First-principles data

Task: estimate the r²SCAN result for Li8GdO6 [R-3].
Answer: site-projected magnetic moment of Gd 6.70 μ_B and site-projected magnetic moment of O -0.14 μ_B

Task: estimate the r²SCAN result for Nb5C2 [C2/c].
Answer: elastic modulus c46 -25.9 GPa

Task: estimate the r²SCAN result for Y2Zn7Ga [P-4m2].
Answer: Vzz(Y) 3.77 ×10²¹ V/m², EFG asymmetry parameter η at the Y site 0.38, Vzz(Ga) -3.56 ×10²¹ V/m², EFG asymmetry parameter η at the Ga site 0.00, modulus of the gallium nuclear quadrupole coupling e²Qq/h 14.7 MHz and max. NQR freq. (Ga) 7.36 MHz

Task: estimate the HSE06 result for NaFe(AsO4)F [C2/c].
Answer: magnitude of the largest Fe magnetic moment within atomic spheres 4.08 μ_B